Simulation summary

PbHfV₂O₈ (I4̄) by r2SCAN+U -> net moment 0.00 μB per atom
elpasolite Cs₂NaYF₆ (Fm3̄m) by r2SCAN -> volume 18.4 Å³ per atom
Ca₂SnSiO₄I₂ (P1̄) by r2SCAN -> density 4.08 g/cm³, energy above competing phases 31 meV/atom, cohesive energy 5.05 eV/atom
MgCdSi₂AsP₃ (P1) by r2SCAN -> energy of formation -0.38 eV per atom